Task: estimate the r2SCAN+rVV10 result for CaO in the rock-salt structure with Mg occupying 4 of the 16 Ca sites in the cell (a single stress-free quasirandom cell with Cm symmetry, pseudocubic lattice constants a ≤ b ≤ c) (remark: not checked against measurements; includes local shifts around the defects).
Answer: polar displacement parallel to a averaged over calcium sites 0.001 Å, mean polar displacement Δ_Ca along b 0.001 Å, mean Ca polar displacement along the c axis 0.013 Å and ionic polarization calculated from formal charges 3.1 μC/cm2